melt-quenched amorphous InGaZnO₄ (quench rate 270 K/ps), Zn atom (bonded to 4 O at 1.89 to 2.11 Å) (the 2nd highest in coupling of 3 such), defect-free, quenched sample 8 by HSE06 on r2SCAN geometries (remark: such values missed their lab check; a learned potential made the glass) -> C_Q (e²qQ/h) of ⁶⁷Zn 27.3 MHz